Crystal  Space group  System  Functional  Remark  Result
InYTe₂  R3m  -  vdW-DF2  -  reciprocal of the direction-averaged inverse hole effective mass 0.245 m_0
ordered HgSe₀.₅Te₀.₅  R3m  -  PET-OMat-S (machine-learned potential)  -  lowest Γ-point phonon frequency excluding acoustic modes (imaginary reported as negative) 19.66 1/cm
Nb2Fe  P-3m1  on the lattice of Nb2Ru  vdW-DF-cx+SOC  -  electronic DOS in a window of about ±0.2 eV centered on the Fermi energy 1.012 states/eV per atom; largest local magnetic moment (spin contribution) 1.230 μ_B; max. abs. orbital moment on a single atom 0.042 μ_B
Pb2HfZrO6  P1  -  RS-DDH  doubtful: the cells may differ in a second way, such as a distortion that only some of them made, so their differences needn't come from the stated change  computed band gap 4.05 eV
Ag₂CdSnS₃Se  Cm  -  optB86b-vdW  doubtful: the gap is so narrow that the bands may be crossed or inverted  computed band gap 0.11 eV
Nb₃Mo₅  Fmmm  -  PET-MAD-S 1.6 (machine-learned potential)  -  B0 156 GPa
10H-silicon carbide  P3m1  +0.5% strain applied along the [0001] axis  DFT (r2SCAN)  -  energy difference ΔE with respect to the unstrained lattice 0.455 meV atom⁻¹; axial stress under uniaxial loading (tensile positive) 2.810 GPa
AuInSTe  Cc  -  DFT (PBEsol)  -  mean electronic dielectric constant ε∞ 9.650; static refractive index n(0) averaged over directions 3.107